First-principles data

formula  space group  case  method  remark  calculated band gap [eV]  experimental value
Ba₅Bi₃  P6₃/mcm  +2% [11̄00] uniaxial strain  DFT-PBEsol  -  0.00  -
ordered Ba₀.₅Sr₀.₅ZrO₃  Amm2  +0.75% [010] uniaxial strain  PBE0@PBE  -  5.84  -
HfSe₂ (hafnium diselenide)  Pa3̄  -  rVV10  doubtful: the gap is so narrow that the bands may be crossed or inverted  0.04  HfSe2 (P-3m1): band gap 1.1 eV
SnPBr  P3m1  at 2 GPa  HSE06@PBE  -  1.01  -
SnSi₂Ge₃  P3m1  at 2 GPa  DFT-r2SCAN  doubtful: the gap is so narrow that the bands may be crossed or inverted  0.13  -
WCrP2I2  P-6m2  on the lattice of WMoP2I2  DFT-r2SCAN  doubtful  0.00  -
Co3NiAl4  R3  -  rSCAN  -  0.00  -
ZnPb3  I4/mmm  -  DFT-PBE  -  0.00  -